Computed values

| Crystal | Symmetry | Case | Functional | Remark | Result | expt. |
|---|---|---|---|---|---|---|
| WO3 | P6mm | - | r2SCAN+U | - | net magnetization 0.00 μ_B/atom | - |
| TaCo2Zn | Fm-3m | double counting: fixed, bands: r2scan, kelvin: 600 | r2SCAN+DMFT at 600 K with a fixed double counting | - | spectral weight on magnetic ions normalised to the total at the poorer edge of the DMFT energy gap, assigned 0 if there is no gap or a broad band sets it 0.00 % | - |
| MoSr2O5 | Pnma | - | DFT-r2SCAN | - | density ρ 4.81 g cm⁻³; E_hull (compound itself excluded from the hull) 69 meV per atom; cohesive energy per atom 5.69 eV atom⁻¹ | - |
| WY2BaTe6 | P-1 | - | DFT-r2SCAN | - | volume 36.5 Å3/atom | - |
| NbHfSrKO6 | F-43m | - | DFT-HSE06 | - | theoretical direct gap Eg^dir 3.95 eV; theoretical Eg^SOC 3.89 eV | - |
| Cr3SnC | Pm-3m | - | DFT-r2SCAN | - | formation energy per atom 0.06 eV atom⁻¹ | - |
| Fe4Pt | R-3m | - | DFT-r2SCAN | - | volume 12.7 Å3/atom | - |
| ordered Ag2Se0.5S0.5 | P21 | - | HSE06+D3 | - | theoretical direct gap Eg^dir 0.20 eV; theoretical Eg^SOC 0.20 eV; density ρ 8.14 g cm⁻³; E_hull (compound itself excluded from the hull) 9 meV per atom | Ag2Se0.5S0.5 (aguilarite, P21/c): density = 7.586 g/cm³ (specific gravity of mineral) |
| Sn6IrRu | P4/n | - | DFT-r2SCAN | - | density ρ 9.29 g cm⁻³; E_hull (compound itself excluded from the hull) 52 meV per atom; cohesive energy per atom 4.26 eV atom⁻¹; Fermi-level density of states 0.34 per eV per atom | - |
| Rh6RuCoFe8 (110) surface | Pm-3m | - | DFT-r2SCAN | - | γ_surf 2.24 J/m2 | - |
| Zn3PtPdIrCoCr | P4mm | - | DFT-r2SCAN | - | density ρ 12.28 g cm⁻³; E_hull (compound itself excluded from the hull) 39 meV per atom; cohesive energy per atom 4.06 eV atom⁻¹; Fermi-level density of states 0.56 per eV per atom | - |
| Ga5CrTi2 | P4/mmm | double counting: fixed, bands: pbesol, kelvin: 600 | PBEsol+DMFT at 600 K with a fixed double counting, paramagnetic | - | DMFT spectral gap in the paramagnetic state 0.0 eV; m*/m_DFT from DMFT 2.31; DMFT Sommerfeld coefficient Cel/T per formula unit 27.6 mJ/(mol K²); long-time μ_loc (DMFT) 1.50 Bohr magnetons; DMFT local moment μ_loc (instantaneous) 2.5 Bohr magnetons | - |
| CoPd2O2 | P-3m1 | - | DFT-r2SCAN | - | largest local moment 0.54 Bohr magnetons; volume magnetization μ0M 0.30 T; absolute DOS spin polarization at EF 11 %; ferromagnetic stabilization energy relative to the lowest competing magnetic order 36.1 meV per magnetic atom | - |
| PtOF2 | Cmmm | - | r2SCAN+rVV10 | - | volume 14.9 Å3/atom | - |
| SrCuZnF7 | P21 | - | DFT-r2SCAN | - | net magnetization 0.00 μ_B/atom | - |
| Zr3NS4O17F5 | P1 | - | DFT-r2SCAN | - | density ρ 2.97 g cm⁻³; E_hull (compound itself excluded from the hull) 80 meV per atom; cohesive energy per atom 5.04 eV atom⁻¹ | - |
| phosphorus pentoxide (111) surface | Fdd2 | - | r2SCAN+rVV10 | may be polar | γ_surf 1.07 J/m2 | - |
| Fe4MnSrO8 | P-31m | - | r2SCAN+U | - | volume 12.8 Å3/atom | - |
| GdIrO3 | P21/c | - | DFT-r2SCAN | the magnetic order is undecided | net magnetization 0.00 μ_B/atom | - |
| ZnCoTiSb2 | I4/mmm | - | r2SCAN+rVV10 | - | net magnetization 0.00 μ_B/atom | - |
| CoSbF6 | R3 | - | r2SCAN+U+rVV10 | - | density ρ 4.27 g cm⁻³; E_hull (compound itself excluded from the hull) 72 meV per atom | - |
| Mn3Nb4Ge | I4/mmm | - | DFT-r2SCAN | - | density ρ 7.81 g cm⁻³; E_hull (compound itself excluded from the hull) 113 meV per atom; cohesive energy per atom 5.01 eV atom⁻¹; Fermi-level density of states 0.37 per eV per atom | - |
| Ti3HfO5 | Imm2 | - | r2SCAN+U | - | density ρ 5.97 g cm⁻³; E_hull (compound itself excluded from the hull) 182 meV per atom; Fermi-level density of states 0.14 per eV per atom | - |
| K2ScAlV8Si15O46 | P1 | - | r2SCAN+U+rVV10 | - | theoretical direct gap Eg^dir 1.23 eV | - |